DFT results

## neodymium iridate (Nd₂Ir₂O₇) [Fd3̄m]
r²SCAN, by a search for non-collinear orders results
remark: 4f moments left out
net moment with spins free to turn: 1.99 μB per formula unit